With r²SCAN, we obtain for a Zn atom (bonded to 5 O; to 6 O without the defect; 2.35 Å from the defect) at an O vacancy (charge +2; the missing O was bonded to 1 In, 2 Ga and 1 Zn; nearest metals In at 2.3 Å, Zn at 2.3 Å, Ga at 2.4 Å, Ga at 2.7 Å and Ga at 2.9 Å) in InGaZnO4 in the amorphous phase (remark: not checked against measurements; a learned potential made the glass; includes a lasting rearrangement of the glass; without the cell's charged background, about 0.2 eV higher per unit of positive charge; with the core hole its sign may differ) an initial-state Zn 1s binding energy relative to the average for zinc in the defect-free film of -0.27 eV and an initial-state zinc 1s core-electron binding energy minus that of the same atom without the defect of -0.07 eV.